| Formula | Symmetry | Theory | Remark | Result |
|---|---|---|---|---|
| LiMgMnTe3 | Cm | r²SCAN | - | largest local moment 4.10 μB; μ_0M_s 0.25 T; absolute DOS spin polarization at EF 100 %; energetic preference for ferromagnetism over the lowest-lying alternative ordering 38.7 meV per magnetic atom |
| Sr2InIrO6 double perovskite | - | r²SCAN | - | largest local moment 0.83 μB; μ_0M_s 0.00 T; energetic preference for ferromagnetism over the lowest-lying alternative ordering -8 meV per magnetic atom |
| Mn3TiO6 | R3 | r²SCAN+rVV10 | - | largest local moment 3.97 μB; μ_0M_s 0.00 T; energetic preference for ferromagnetism over the lowest-lying alternative ordering -66.8 meV per magnetic atom |
| Tl2CrBr4 | P4/mmm | r²SCAN | - | largest local moment 3.48 μB; μ_0M_s 0.00 T; energetic preference for ferromagnetism over the lowest-lying alternative ordering -21 meV per magnetic atom |
| BaCrO3 | I4/mcm | r²SCAN | - | largest local moment 1.64 μB; μ_0M_s 0.00 T; energetic preference for ferromagnetism over the lowest-lying alternative ordering -45 meV per magnetic atom |
| VWPt2 | P4/mmm | r²SCAN | - | largest local moment 0.96 μB; μ_0M_s 0.12 T; absolute DOS spin polarization at EF 4 %; energetic preference for ferromagnetism over the lowest-lying alternative ordering 4.3 meV per magnetic atom |
| NiCrO2 | R-3m | r²SCAN+U | - | largest local moment 2.46 μB; μ_0M_s 0.54 T; absolute DOS spin polarization at EF 100 %; energetic preference for ferromagnetism over the lowest-lying alternative ordering -18 meV per magnetic atom |
| Cs4Tc2TeCl10 | I4/mmm | r²SCAN+rVV10 | - | largest local moment 1.92 μB; μ_0M_s 0.00 T; energetic preference for ferromagnetism over the lowest-lying alternative ordering -83 meV per magnetic atom |
| NdCrOS | R-3m | r²SCANh | 4f moments left out | largest local moment 3.69 μB; μ_0M_s 0.00 T; energetic preference for ferromagnetism over the lowest-lying alternative ordering -387 meV per magnetic atom |
| Ba2CuO2(OH)2 | P21/m | r²SCAN | - | largest local moment 0.56 μB; μ_0M_s 0.00 T; energetic preference for ferromagnetism over the lowest-lying alternative ordering -5 meV per magnetic atom |
| lithium cobalt oxide | C2 | r²SCAN | the magnetic order is undecided | largest local moment 2.66 μB; μ_0M_s 0.29 T; energetic preference for ferromagnetism over the lowest-lying alternative ordering 2 meV per magnetic atom |
| NaGdSiS4 | P21 | HSE06 | - | largest local moment 6.99 μB; μ_0M_s 0.00 T; energetic preference for ferromagnetism over the lowest-lying alternative ordering 0.0 meV per magnetic atom |
| NiPdH | P4/mmm | r²SCAN | - | largest local moment 0.66 μB; μ_0M_s 0.29 T; absolute DOS spin polarization at EF 74 %; energetic preference for ferromagnetism over the lowest-lying alternative ordering 4 meV per magnetic atom |
| FeTaCl8 | Cmcm | r²SCAN+U+rVV10 | - | largest local moment 3.85 μB; μ_0M_s 0.00 T; energetic preference for ferromagnetism over the lowest-lying alternative ordering -7 meV per magnetic atom |
| FeSc2GaO6 | P-6m2 | r²SCAN+U | - | largest local moment 3.81 μB; μ_0M_s 0.00 T; energetic preference for ferromagnetism over the lowest-lying alternative ordering -224 meV per magnetic atom |
| Cs2TlCrF6 | Fm-3m | r²SCAN | the magnetic order is undecided | largest local moment 2.41 μB; μ_0M_s 0.00 T; energetic preference for ferromagnetism over the lowest-lying alternative ordering 0.0 meV per magnetic atom |
| Na5FeO3 | Cm | r²SCAN | - | largest local moment 3.36 μB; μ_0M_s 0.00 T; energetic preference for ferromagnetism over the lowest-lying alternative ordering -35 meV per magnetic atom |
| AgNiF3 | Pmn21 | r²SCAN+U | - | largest local moment 1.74 μB; μ_0M_s 0.00 T; energetic preference for ferromagnetism over the lowest-lying alternative ordering -9 meV per magnetic atom |
| Hf3Zr2CoSb3 | P63/mcm | r²SCAN+rVV10 | - | largest local moment 1.10 μB; μ_0M_s 0.00 T; absolute DOS spin polarization at EF 0.0 %; energetic preference for ferromagnetism over the lowest-lying alternative ordering -25.4 meV per magnetic atom |
| CoFeF6 | P2/c | r²SCAN+U | - | largest local moment 4.06 μB; μ_0M_s 0.00 T; energetic preference for ferromagnetism over the lowest-lying alternative ordering -137 meV per magnetic atom |
| Zr2Pt3Al | R-3m | r²SCAN | - | largest local moment 0.35 μB; μ_0M_s 0.12 T; absolute DOS spin polarization at EF 8 %; energetic preference for ferromagnetism over the lowest-lying alternative ordering 5 meV per magnetic atom |
| LiCrO(AsO4) | Pc | r²SCAN+U | the magnetic order is undecided | largest local moment 1.55 μB; μ_0M_s 0.25 T; energetic preference for ferromagnetism over the lowest-lying alternative ordering -0.1 meV per magnetic atom |
| MgNiO2 | Fd-3m | r²SCAN+U | - | largest local moment 1.70 μB; μ_0M_s 0.63 T; energetic preference for ferromagnetism over the lowest-lying alternative ordering 2 meV per magnetic atom |
| Co2Pt | Cmcm | PBE | - | largest local moment 1.86 μB; μ_0M_s 1.21 T; absolute DOS spin polarization at EF 59 %; energetic preference for ferromagnetism over the lowest-lying alternative ordering 119 meV per magnetic atom |